formula & space group & case & theory & remark & electron band mass [m₀] & measured \\
\hline
HfGe$_{2}$Si$_{3}$N$_{8}$ & #6 & - & PBE & - & 0.45 & - \\
MoWTe$_{4}$ & #187 & (0001) biaxial strain, ε = +1.5% & GLLB-SC & - & 0.76 & - \\
Y$_{3}$LaO$_{6}$ & #8 & -0.8% axial strain in the [001] direction & PBEsol & - & 1.00 & - \\
Sc3In2N5 & I4/mmm & -0.75% biaxial strain in the (110) plane & PBEsol & doubtful: the gap is so narrow that the bands may be inverted & 0.23 & - \\
Ge$_{2}$SiN$_{4}$ & #11 & +3% equibiaxial strain in (001), other strain components zero & LDA & - & 0.32 & - \\
InCu7O4 & C2/m & -0.5% uniaxial strain along [001] & LDA & - & 0.22 & - \\
BaSrGa4Te8 & C2 & - & PBE & doubtful: the gap is so narrow that the bands may be inverted & 0.20 & - \\
rhombohedral bismuth iron oxide & #161 & - & r²SCAN & doubtful & 4.27 & - \\
In$_{5}$Cl$_{9}$ & #167 & at 6 gigapascals & vdW-DF2 & - & 0.51 & - \\
Cd2SnGeO6 & R3 & - & PBE & - & 0.16 & - \\
ilmenite-type zinc tin trioxide & #148 & - & PBEsol & - & 0.19 & - \\
MnBiS$_{3}$ & #12 & - & rev-vdW-DF2 & - & 0.59 & - \\
PbHfBa$_{2}$O$_{6}$ & #123 & (001) biaxial strain, ε = +0.75% & PBEsol & - & 0.19 & - \\
magnesium monosulfide & #186 & - & PBE+D3(BJ) & - & 0.26 & - \\
α-aluminium trifluoride & #167 & at 8 gigapascals & WC & - & 0.54 & - \\
Pb3HfTi2O9 & Cmmm & - & PBEsol & - & 0.71 & - \\
GaIn$_{3}$Y$_{2}$N$_{6}$ & #8 & - & r²SCAN & - & 0.24 & - \\
PbGeCl$_{4}$ & #166 & - & PBE & - & 0.50 & - \\
MgNaKF$_{4}$ & #107 & - & PBE+rVV10L & - & 0.57 & - \\
ScInGa2O6 & R3 & - & LDA & - & 0.31 & - \\
SnZrSr$_{2}$O$_{6}$ & #87 & (110) biaxial strain, ε = -1% & PBEsol & doubtful & 0.53 & - \\
hafnium zirconate & #31 & at 20 gigapascals & SCAN & - & 0.68 & - \\
ZnCdS$_{2}$ & #156 & (0001) biaxial strain, ε = +1% & PBEsol & - & 0.14 & - \\
lunar caustic & #167 & - & PBE & doubtful & 3.23 & - \\
Al$_{4}$P$_{2}$AsSb & #25 & - & LDA & - & 0.27 & - \\
CdZnGe2O6 & R3 & on the lattice of CdZnHf2O6 & PBEsol & - & 0.15 & - \\
CaBaF$_{4}$ & #123 & +3% equibiaxial strain in (001), other strain components zero & r²SCAN & - & 0.63 & - \\
Zn$_{4}$CdMgO$_{6}$ & #10 & (001) biaxial strain, ε = -0.8% & PBE & - & 0.18 & - \\
titanium(IV) oxide & #225 & cell parameters taken from ZrO$_{2}$ & LDA & - & 0.84 & unstrained TiO2 (anatase, I41/amd): electron mass = 1 m_e (approximate) \\
W$_{2}$SSe$_{3}$ & #156 & -3.6% equibiaxial strain in (0001), other strain components zero & rev-vdW-DF2 & - & 0.39 & - \\
KRbSe$_{3}$ & #36 & - & PBEsol & - & 0.54 & - \\
Hg$_{2}$ClI & #107 & - & GLLB-SC & - & 0.35 & - \\